Simulation summary

formula & space group & case & theory & computed band gap [eV] \\
\hline
CdZn4Se4Te & C2 & - & r²SCAN & 1.14 \\
RhAl8 & I4/mmm & (100) surface, 8.4 Å film & HSE & 0.00 \\
CrF₈Sc₂(110) slab & No. 12 & 15.3-Å-thick slab & N12 & 0.42 \\
Br₄K₂Sn(001) slab & No. 12 & 15.7-Å-thick slab & HSE & 3.23 \\